First-principles data

| Formula | Space group | Case | Method | Result |
|---|---|---|---|---|
| HfTi2O | Cmmm | - | r2SCAN | rigidity modulus 108 GPa; Young's modulus 264 GPa |
| Cu7Be6 | I4/mmm | (001) face | r2SCAN | surface energy γ 1.7 J m-2 |